First-principles data

r2SCAN gives Pd₂₁Ge₈(101) (I4₁/a, no. 88) (Pd termination above Pd₂Ge) an azimuthally averaged tensile surface stress of 1.9 N/m.
r2SCAN predicts that the (010) surface of Mn2Ir (Cmcm) (ending in Mn over Ir) has an azimuthally averaged tensile surface stress of 2.3 N/m.